Computed values

We ran TASK on a silicon vacancy close to the interface between a SiO$_{2}$ overlayer and 4H-SiC(1$\bar{1}$00) (2.1 Å into the 4H-SiC from interface 2, at a site bonded to 4 C) (remark: one site in one model; the same calculation in HSE06 missed its lab check) and found that its -2/-3 trap level above the valence band edge of 4H-SiC is 2.81 eV.